Crystal, Space group, Case, measured, Functional, Remark, Result
monoclinic ZrSnS2Se2, "P2/m, monoclinic", "sheet, 1-layer-thick film", -, PBE+D3(BJ), -, WF 5.9 eV
monoclinic chromium thiophosphate, "C2/m, monoclinic", "sheet, 2 ML", -, rev-vdW-DF2, -, average nearest-neighbor distance 2.115 angstrom; z_max − z_min of the atomic positions 9.777 angstrom; mean interlayer spacing ⟨d⟩ 6.114 angstrom
zinc oxide, -, "(10-10) film, thickness t ≈ 11 Å", -, WC, -, calculated bandgap 1.1 eV
3R-molybdenum disulfide, -, -, -, LDA (VWN), -, "calculated direct gap Eg,dir 1.698 eV"
CdI2-type magnesium chloride, -, "neutral chlorine self-interstitial, +1% biaxial strain in the (0001) plane, 72-atom supercell", undoped MgCl2 (R-3m): band gap 9.2 eV, r²SCAN+D4, -, calculated maximum gap around the Fermi energy 5.190 eV; calculated ε(lowest unoccupied) − ε(highest occupied) 0.000 eV
YNiSi3, Cmmm, "(100) surface, 3.9 Å film", -, GGA-PBEsol, -, density of states within about 0.2 eV of the Fermi energy 0.591 states/eV per atom
Sc4SeS5, -, sheet, -, GGA-PBE, doubtful, electron affinity (EA) 5.2 eV
cubic BaCl2, Fm-3m, "(111) surface, 8.4 Å film", -, r²SCAN, -, electron affinity (EA) 1.3 eV
hexagonal Na6GeSe, "P-6m2, hexagonal", "neutral sodium vacancy (3-fold site), vs. pure elements, 24 atoms/cell", -, SevenNet-0 (machine-learned potential), -, defect formation energy 0.0 eV
orthorhombic Ti2CN, "Amm2, orthorhombic", "neutral nitrogen vacancy (site 3 of 3), supercell of 24 atoms", -, GGA-PBEsol, -, density of states within about 0.4 eV of the Fermi energy 0.308 states/eV per atom
(010) orthorhombic CoCuSi2 surface, "Pmn21, orthorhombic", 5.2 Å slab, -, GGA-PBE, -, WF 4.8 eV
CdI2-type iron(II) bromide, -, "sheet, 4 ML", -, rVV10, -, cleavage energy 0.3 J m⁻²